Simulation summary

* O adsorbed on monolayer Pt on Ir(111) after exposure to 1000 L of O$_{2}$ at 250 K: r2SCAN (VASP) adsorption energy of the last O atoms -0.73 eV, mean O adsorption energy -0.66 eV
* oxygen adsorbed on a single atomic layer of iridium on palladium (111): the mean of r2SCAN and BEEF-vdW O adsorption energy at 1/4 ML -2.20 eV, O adsorption energy from 1/4 to 1/2 ML -1.70 eV, O adsorption energy from 1/2 to 1 ML -0.77 eV, change in work function at 1/4 ML 0.14 eV, upright O vibration at 1/4 ML 442 cm⁻¹, energy of swapping the top two layers under oxygen 0.13 eV/atom
* C substituting for Si on the film side of the interface between Si and amorphous Ti$_{0.50}$Si$_{0.50}$ (sample 1, site 1, coordinated by 4 Ti and 1 Si): r²SCAN volume added by the dopant -12.2 Å³, energy left once the dopant is taken out 0.00029 eV, volume change left once the dopant is taken out, in size 0.057 Å³
* Σ13(320) GB in copper with a substitutional sulfur solute at the expanded site: r²SCAN segregation energy per defect -0.92 eV, excess volume 1.10 Å, specific resistance 0.735 fΩ m²
* a Σ3(111) grain boundary in Cu with O in hole 1, in a 2-fold cell: LDA (CP2K, on a learned potential's structure, mesh ang: 28, transmission mesh ang: 130) specific resistance 1.113 fΩ m²
* P-on-Si defect in atomic layer 3 (site 1, next to 4 Si atoms) of the Si/amorphous Ti$_{0.50}$Si$_{0.50}$ junction, sample 14: r²SCAN volume added by the dopant 1.64 Å³, energy left once the dopant is taken out 0.00059 eV, volume change left once the dopant is taken out, in size 0.024 Å³
* S jump along Si¹⁺→O→Si⁴⁺ at the SiO$_{2}$/Si(110) interface (structure A, crossing no. 28, θ(Si–O–Si) = 150°): HSE06 migration barrier 1.87 eV
* O$_{2}$ on a clean Rh monolayer on Ir(111): BEEF-vdW (Quantum ESPRESSO, free layers: 2, k points: 12, layers: 4) (remark: may be unconverged) work function before O2 arrives 5.29 eV
* Ga_Si defect coordinated to 2 Ge and 2 Si at site 1 in plane 4 of Si$_{0.5}$Ge$_{0.5}$/a-Ti$_{0.50}$(Si,Ge)0.50 junction sample 14: r2SCAN (VASP, unrelaxed, k points: 8) segregation energy from the bulk -0.22 eV, shift of the electron barrier 0.594 eV
* insertion SiH(SiH$_{3}$) + H$_{3}$Si–SH → H$_{3}$Si–SiH(SiH$_{3}$)–SH: CCSD(T) at the basis limit insertion barrier -41.37 kJ/mol, reaction energy -228.50 kJ/mol
* Mo Σ9(114) GB with interstitial C at site 2: r²SCAN segregation energy per defect -2.10 eV, boundary energy 0.52 J/m², excess volume 0.514 Å
* O on Os–Pt–Os(0001) under +4% strain: r2SCAN (VASP, free layers: 3, k points: 12, layers: 6) O adsorption energy at 1/4 ML -3.59 eV, change in work function at 1/4 ML -0.35 eV